First-principles data

Compound	Symmetry	Theory	Maximum ρλ over the transport axes [×10⁻¹⁶ Ω m²]
Pt<sub>6</sub>GaSi	I-42m, No. 121	DFT (r2SCAN)	18.2